{"formula": "TaCo3/GaN(000-1)", "xc": "r2SCAN", "interface energy [J/m²]": 2.01}
{"formula": "SrLa2Rh", "sg": "P63/mmc", "xc": "r2SCAN", "mean Bader basin volume (Sr) [Å³]": 48.8, "mean Bader basin volume (La) [Å³]": 36.9, "mean Bader basin volume (Rh) [Å³]": 32.9}
{"formula": "zircon-type scandium orthophosphate", "sg": "I4_1/amd", "case": "Mn on the Sc site, in the growth limit that most favours this defect", "xc": "r2SCAN with HSE06 band edges", "formation energy with Fermi level in mid gap [eV]": 0.11}
{"formula": "Sr-Mg-Au-Ga compound SrMg2Au2Ga2", "sg": "R-3m", "xc": "r2SCAN", "field gradient Vzz (Au) [×10²¹ V/m²]": 17.1, "field gradient's asymmetry (Au)": 0.00, "quadrupole coupling size (Au) [MHz]": 226, "highest NQR line (Au) [MHz]": 113}
{"formula": "Y5IrAu4", "sg": "P4/mmm", "case": "193Ir Mössbauer spectrum", "xc": "r2SCAN", "quadrupole splitting (Ir) [mm/s]": -0.13, "field gradient Vzz (Ir) [×10²¹ V/m²]": -0.81, "field gradient's asymmetry (Ir)": 0.00}
{"formula": "Ni-Pt-Cu compound NiPt6Cu5", "sg": "P2/m", "xc": "r2SCAN+SOC", "orbital moments (spins along b, Ni) [μB]": -0.003, "orbital moments (spins along [1 0 0.15], Ni) [μB]": 0.057}
{"formula": "B2O4V", "sg": "C2/c", "xc": "r2SCAN+SOC", "orbital moments (spins along [0.14 0 1], V) [μB]": -0.026, "orbital moments (spins along [1 0 0.07], V) [μB]": -0.021}
{"formula": "Y-Nb-Fe compound Y3NbFe8", "sg": "R3m", "xc": "r2SCAN+SOC", "magnetic anisotropy constant [MJ/m³]": 0.14, "magnetic anisotropy energy [meV per magnetic atom]": 0.019, "magnetic anisotropy field [T]": 0.42, "magnetic hardness parameter": 0.49, "bound on the energy product [kJ/m³]": 149}
{"formula": "MgEr/Cd2SeTe(001)", "xc": "r2SCAN with HSE06 band edges", "remark": "this method failed its lab check; 4f levels left out", "electron barrier [eV]": -0.36}
{"formula": "GeN3P", "sg": "P2_1", "xc": "r2SCAN", "rms displacement along one axis at 0 K (Ge) [Å]": 0.033, "rms displacement along one axis at 0 K (P) [Å]": 0.037, "rms displacement along one axis at 0 K (N) [Å]": 0.052}
{"formula": "MoS2/MoO3 heterobilayer", "xc": "r2SCAN+rVV10", "remark": "unreliable, as it has next to no gap", "spacing [Å]": 2.916, "interface dipole [eV]": -0.745}
{"formula": "2H-molybdenum disulphide", "sg": "P6_3/mmc", "case": "Bi on the Mo site", "xc": "DD-RSH-CAM", "remark": "further charges may be stable", "transition level above valence band (0/-1) [eV]": 0.31, "transition level below conduction band (0/-1) [eV]": 1.04, "transition level above valence band (-1/-2) [eV]": 1.33, "transition level below conduction band (-1/-2) [eV]": 0.02}
{"formula": "strontium gallate", "sg": "P2_1/c", "case": "Ga on the Sr site, atomic position 4e: 0.22, 0.61, 0.23", "xc": "r2SCAN with HSE06 band edges", "classical barrier to nonradiative capture (hole capture at charge 0) [eV]": 0.25}
{"formula": "francium cobalt chloride (Fr2CoCl5)", "sg": "I4mm", "xc": "r2SCAN+U+rVV10", "mean Bader charge (Fr) [e]": 0.89, "mean Bader charge (Co) [e]": 1.27, "mean Bader charge (Cl) [e]": -0.61}
{"formula": "Sr-Ir-Sn compound Sr4IrSn8", "sg": "Pmm2", "case": "193Ir nuclear gamma resonance (NGR) spectrum", "xc": "r2SCAN", "quadrupole splitting (Ir) [mm/s]": -1.55, "field gradient Vzz (Ir) [×10²¹ V/m²]": -10.0, "field gradient's asymmetry (Ir)": 0.15}
{"formula": "cubic C(110) on a cubic InAs(110) substrate", "xc": "r2SCAN+rVV10", "work of separation [J/m²]": 2.02, "interface dipole [eV]": 1.68}